Simulation summary

TaRu4 (I4/m) | MACE-MPA-0 (machine-learned potential) | bulk modulus 264 GPa
MnPtFe6 (P-6m2) | HSE06 | net moment 2.8 μB per atom
Ni4FeAl5 (P4/mmm) | PBEsol | density 6.055 g/cm³ | mean distance to the nearest neighbour 2.464 Å | lattice constant a 2.862 Å | lattice constant c 14.25 Å | mean distance from the Ni site to its 12 nearest neighbours 2.607 Å
Zn2CrSe4 (P-42m) | rev-vdW-DF2 | density 4.612 g/cm³ | mean distance to the nearest neighbour 2.381 Å | lattice constant a 5.733 Å | lattice constant c 5.463 Å | mean distance from the Zn site to its 4 nearest neighbours 2.479 Å
Au3Ag7 (C2/m) | HSE06 | calculated band gap 0.0 eV
Ag2ZrCl6 (R-3) | LDA | elastic constant C33 49.64 GPa | elastic constant C44 9.17 GPa | Poisson's ratio (Hill average) 0.359 | longitudinal speed of sound in a polycrystal 3.298 km/s | transverse speed of sound in a polycrystal 1.546 km/s | elastic Debye temperature 184.5 K
Co2Mg3 (P-3m1) | HSE06 | net moment 0.6 μB per atom
TiZr2Se3Te3 (P3m1), at the lattice parameters of HfZr2Se3Te3 | r2SCAN+rVV10 | mean distance to the nearest neighbour 2.761 Å | mean distance from the Ti site to its 6 nearest neighbours 2.630 Å
wurtzite-kesterite Cu2ZnSiS4, ε_[100] = -0.5%, uniaxial | HSE06 | calculated band gap 3.1 eV [experimental value: unstrained Cu2ZnSiS4 (α): band gap 3.0 eV (approximate value)]
ZnHg3P8 (C2/m), +1.5% biaxial strain in the (100) plane, other dimensions held | r2SCAN+D3(BJ) | mean distance to the nearest neighbour 2.296 Å | shortest distance from Hg to its first shell of neighbours 2.482 Å | longest distance from Hg to its first shell of neighbours 2.496 Å
Al2P2SnO8 (P-3) | BEEF-vdW | energy of formation -1.8 eV per atom
Ni5CdP (P4/mmm) | PBEsol (remark: without LO-TO splitting) | top optical phonon 394 cm⁻¹
chalcopyrite MgSiAs2 (I-42d), -4.5% biaxial strain in the (100) plane, other dimensions held | SevenNet-0 (machine-learned potential) | energy relative to the unstrained cell 40.30 meV/atom | mean in-plane stress, positive in tension -6.475 GPa
NOCl (Pnma) | MACE-MPA-0+D3(BJ) (machine-learned potential) | volume 20 Å³ per atom
CuBC4N4 (P-43m) | PBEsol | mean electron mass 2.85 electron masses
GaB3N4 (Imm2), pressure: 8 GPa | LDA | mean electron mass 0.36 electron masses